First-principles data

Compound, Space group, Case, Theory, Remark, Result
zircon-type HfSiO4, -, "yttrium at the hafnium position complexed with lanthanum at the hafnium position (YHf–LaHf), most stable configuration of each charge state", HSEsol, not checked against measurements, (0/+1) level relative to the valence band maximum 0.23 eV; rate of change with pressure of ET − EV for the (+1/0) level -2 meV/GPa; pressure coefficient of the energy separation from the (+1/0) level up to the CBM 25 meV/GPa
"MIM structure with a monoclinic HfO2(010) dielectric, TiN(001) electrodes and 7.5 × 10¹⁴ cm⁻² of excess O", -, Hf atom (bonded to 6 O at 2.02 to 2.19 Å; 2.0 Å from the defect's centre; 3.4 Å into the monoclinic HfO2(010) from the electrode's outer plane) at an O vacancy (4.1 Å into the monoclinic HfO2(010) from the electrode's outer plane) in a stack, LAK ΔSCF on r2SCAN geometries, atoms' shifts narrowly missed their lab check; one small model of the interface; includes a wider rearrangement of the stack; atoms move off their sites; the defect has rebonded away from its first site; a lower structure may be missing; the oxide's binding energies are probably too high, "Hf 4f BE shift vs. HfF4(g) (solid from EF, gas from E_vac) -8.37 eV"
Ir, Fm-3m, "kink in the A step (close-packed, with a square microfacet) on the (111) surface, unreconstructed, from the vicinal (15 13 23) surface with kinks 12.2 Å apart and terraces 8.9 Å wide, for the Ir atom with 8 neighbours within 3.25 Å", DFT-PBEsol, -, displacement Δz from the ideal bulk site along the outward normal of the vicinal surface -0.11 Å; mean signed deviation of bond lengths from their bulk values -1.4 %; mean energy of the filled d states (EF set to zero) -3.04 eV
β-Ga2O3, -, "arsenic at the gallium position (AsGa), charge +1, spin 1/2, on the Ga site with 4 O at a mean 1.84 Å, about Cs symmetry, nucleus: Ga with 6 O at 1.91 to 2.10 Å, 3.52 Å from the atom with the most spin, mean of 2 alike", DFT-HSE06, this charge is never the stable one, ⁶⁹Ga quadrupole coupling constant 12.3 MHz; asymmetry parameter of the electric-field-gradient (EFG) tensor 0.76; net spin within the atom's Voronoi cell 0.004 electrons; s-orbital spin population in the atom's PAW sphere 0.001 electrons; p-projected spin magnetization within the atom's PAW sphere 0.001 electrons; atomic d spin population ρd (PAW sphere) 0.002 electrons